Computed values

At the HSE06 on r2SCAN geometries level, a Ga atom (bonded to 5 O at 1.92 to 2.04 Å) in a-InGaZnO<sub>4</sub> model prepared by cooling at 270 K/ps (defect-free, quenched sample 7) (remark: such values missed their lab check; a learned potential made the glass) shows a ⁷¹Ga quadrupolar coupling constant C_Q of 16.5 MHz.
At the ωB97M-V//r2SCAN+rVV10 level, Al2Me6 adsorbed on α-cristobalite SiO2(101) with 4.9 single silanols per nm² (coverage 0.61 per nm², intact) (remark: the same calculation in r2SCAN+rVV10 missed its lab check; partly dissociated, with a bond stretched by over 18%) shows an adsorption energy, negative when adsorption is favourable of -0.79 eV.